According to r²SCAN, PaSnN in P4/nmm, #129 has a worst-axis ρ_0λ of 145 ×10⁻¹⁶ Ω m² and a degree of spin polarization of the current of -24 %.
At the r²SCAN level, Ba2InHfO6 in Fm-3m shows an interband contribution to ε_2 at 0.5 eV of 5.7, an interband contribution to ε_2 at 0.75 eV of 1.8, an interband contribution to ε_2 at 1 eV of 1.2, an interband contribution to ε_2 at 1.25 eV of 1.2, an interband contribution to ε_2 at 1.5 eV of 0.63 and an interband contribution to ε_2 at 2 eV of 0.23.
At the r²SCAN level, Lu5Rh4Ge10 in P4/mbm, #127 shows a Rh–Ge nearest-neighbor distance of 2.41 Å, a nearest-neighbour spacing d(Ge–Ge) of 2.43 Å and a Lu–Ge nearest-neighbor distance of 2.87 Å.
At the r²SCAN level, Zr5AuIn4 in P4/mmm, #123 shows a free-carrier plasma energy without interband screening of 4.11 eV, a smallest eigenvalue of the unscreened plasma frequency tensor of 2.78 eV, a lowest-energy plasmon of 14.20 eV, a solar absorptance α_s (opaque) of 45 %, a visible light transmittance of a 10 nm film of 29 % and a width of the hyperbolic region of 0.00 eV.
At the HSE level, CaLaFeTiO6 in Pc shows a calculated bandgap of 3.5 eV.
According to r²SCAN, In2Ti3S6 in P-1, #2 has an In 5s projected DOS at the Fermi level (states/eV per In atom) of 0.019, an In 5p projected DOS at the Fermi level (states/eV per In atom) of 0.044, a Ti 3d projected DOS at the Fermi level (states/eV per Ti atom) of 0.85 and a S 3p projected DOS at the Fermi level (states/eV per S atom) of 0.072.
At the r2SCAN+U level, Cr2WF8 in P-1, #2 shows a mean Cr Bader volume of 10.8 Å³, a mean W Bader volume of 11.6 Å³ and a mean F Bader volume of 13.7 Å³.
According to r2SCAN shifted to the HSE06 gap, KLiS2O7 in P-1, #2 has a static refractive index n(0) of 1.56, a high-frequency dielectric constant ε_∞ of 2.45, a real part of the complex refractive index at 589 nm of 1.57, a birefringence in the long-wavelength limit of 0.010, a Δn at 589 nm of 0.011 and an Abbe value of 83.
At the r2SCAN+rVV10 level, Mg3Bi2 (magnesium bismuthide) in R-3c, #167 shows an elastic constant C11 of 79.3 GPa, an elastic constant C12 of 37.1 GPa, an elastic constant C13 of 12.8 GPa, an elastic constant C33 of 53.6 GPa, an elastic constant C44 of 14.2 GPa and an elastic constant C14 of 4.0 GPa.
At the r2SCAN with spin–orbit coupling level, CsSnSeS2 in P-1, #2 shows a SOC-induced valence-band spin splitting of 0.00 meV, a linear-in-k valence-band spin-splitting parameter of 0.00 eV Å, a conduction-band spin splitting of 0.00 meV and a spin-splitting strength α in the conduction band of 0.00 eV Å.
At the HSE level, TlBa2PuF8 in I-4m2, #119 shows a calculated bandgap of 3.6 eV.
According to r²SCAN, Y2TiIr4Ge3 in P-4m2, #115 has an yttrium electric field gradient (V_zz) of 2.84 ×10²¹ V/m², an EFG asymmetry (Y) of 0.10, a titanium electric field gradient (V_zz) of 0.67 ×10²¹ V/m², an EFG asymmetry (Ti) of 0.00, an absolute value of eQV_zz/h at the titanium nucleus of 4.01 MHz and a highest Ti NQR frequency of 0.858 MHz.